{"formula": "Ag2Se3Sn", "sg": "Cmc2_1", "case": "neutral Ag-site vacancy (VAg)", "xc": "r²SCAN", "change of the net moment by a vacancy [μB]": 0.00}